Calculated properties

According to PBEsol, a (101) slab of Ba$_3$Lu$_2$O$_6$ [I4/mmm, no. 139] (4.2 Å thick layer) has a surface energy of 0.68 J/m².
According to PBEsol, a (11$\bar{2}$0) slab of HgZn$_2$Se$_2$Te [P3m1, no. 156] (6.3 Å thick layer) has a surface energy of 0.29 J/m².